DFT results

With MACE-MPA-0+D3(BJ) (machine-learned potential), we obtain for Li9NO3 [Pm-3m] (remark: without LO-TO splitting) a top zone-centre optical mode of 812 cm⁻¹.
With DFT (PBEsol), we obtain for MnIrCoSn [F-43m] (remark: without LO-TO splitting) a top zone-centre optical mode of 217 cm⁻¹.
With DFT (PBEsol), we obtain for KAg3HfTe4 (potassium silver hafnium telluride) [P-43m] (remark: without LO-TO splitting) a top zone-centre optical mode of 214 cm⁻¹.
Calculations on CoPtSi (cobalt platinum silicide) [P4/nmm] with PET-OMat-S (machine-learned potential) (remark: without LO-TO splitting) yield a top zone-centre optical mode of 431 cm⁻¹.
With DFT (PBEsol), we obtain for intermetallic Mn2Fe5Zn [I4/mmm] (remark: doubtful; without LO-TO splitting) a top zone-centre optical mode of 303 cm⁻¹.
With PET-OMat-S (machine-learned potential), we obtain for Cs2BeSi (cesium beryllium silicide) [Cmcm] (remark: without LO-TO splitting) a top zone-centre optical mode of 678 cm⁻¹.
With HSE06+D3, we obtain for C4Cl3CoO4Pb [R3] (remark: without LO-TO splitting) a top zone-centre optical mode of 2235 cm⁻¹.
Calculations on CuBi2F8 (copper bismuth fluoride) [C2/m] with SevenNet-l3i5 (machine-learned potential) (remark: without LO-TO splitting) yield a top zone-centre optical mode of 460 cm⁻¹.
Calculations on LaCuAg3Si2 (lanthanum copper silver silicide) [Amm2] with PET-OMat-S (machine-learned potential) (remark: without LO-TO splitting) yield a top zone-centre optical mode of 378 cm⁻¹.
Calculations on Zn3PbTe4 (zinc lead telluride) [Pm-3m] with MACE-MPA-0 (machine-learned potential) (remark: without LO-TO splitting) yield a top zone-centre optical mode of 137 cm⁻¹.
With DFT (PBEsol), we obtain for WSe3 (tungsten triselenide) [P4/mbm] (remark: without LO-TO splitting) a top zone-centre optical mode of 345 cm⁻¹.
Calculations on GdPt3Ge [P4mm] with DFT (r2SCAN) (remark: without LO-TO splitting) yield a top zone-centre optical mode of 298 cm⁻¹.